According to r²SCAN, a Mn atom occupying an Al lattice site (Mn_Al) in B2 cobalt aluminide [Pm-3m, No. 221] (6.25% Mn substitution) has an average DOS within approximately ±0.4 eV of the Fermi level of 0.370 states/eV per atom, a spin polarization near the Fermi level of 48.27 %, a total spin magnetic moment of the cell of 6.373 μ_B and a maximum atom-resolved spin moment of 3.462 μ_B.
At the r²SCAN+rVV10 level, a neutral vacancy on the W sublattice (v_W) (14-fold site) in tetragonal W₃VTa₂ [P4/mmm, No. 123] (cell size N_atoms = 24) shows an average DOS within approximately ±0.4 eV of the Fermi level of 0.848 states/eV per atom.
According to rVV10, hexagonal Ga₉Co₂Sr [P6/mmm, No. 191] (remark: doubtful) has an average DOS within approximately ±0.4 eV of the Fermi level of 0.257 states/eV per atom.
At the GGA-PBEsol level, a neutral vacancy on the Pt sublattice (V_Pt) (site 2 of 3) in tetragonal AlPt₅ [P4/mmm, No. 123] (cell size N_atoms = 54) shows an average DOS within approximately ±0.4 eV of the Fermi level of 0.977 states/eV per atom.
According to AM05, an Al atom occupying a Mo lattice site (Al_Mo) in D019 Co₃Mo (site fraction 1/6) has an average DOS within approximately ±0.4 eV of the Fermi level of 1.081 states/eV per atom, a total spin magnetic moment of the cell of 0.010 μ_B and a maximum atom-resolved spin moment of 0.001 μ_B.
According to LDA, trigonal MoWNbS₆ [P3m1, No. 156] has an average DOS within approximately ±0.4 eV of the Fermi level of 0.260 states/eV per atom.
At the HSE12s level, a Sc atom occupying a Zr lattice site (Sc_Zr) (6-fold site) in monoclinic FeZr₁₀Sb₅ [C2, No. 5] (site fraction 1/20) shows an average DOS within approximately ±0.4 eV of the Fermi level of 0.519 states/eV per atom and a maximum atom-resolved spin moment of 3.464 μ_B.
According to rev-vdW-DF2, monoclinic Al₃GaW₃Ge₂ [C2, No. 5] has an average DOS within approximately ±0.4 eV of the Fermi level of 0.350 states/eV per atom.
At the r²SCAN+rVV10 level, trigonal NiCa₂C₂ [P-3m1, No. 164] shows an average DOS within approximately ±0.4 eV of the Fermi level of 0.468 states/eV per atom.
According to r²SCAN+SOC, tetragonal RuHfSc₄ [P4/mmm, No. 123] has an average DOS within approximately ±0.4 eV of the Fermi level of 0.949 states/eV per atom.
According to HSE, a neutral Sb vacancy in Sr4Sb3 [I-43d] (28-atom cell) has an average DOS within approximately ±0.4 eV of the Fermi level of 0.377 states/eV per atom.
According to optB88-vdW, Si substituting for Al in RuNiGaAl [Pmmm] (1 in 8) has an average DOS within approximately ±0.4 eV of the Fermi level of 0.368 states/eV per atom.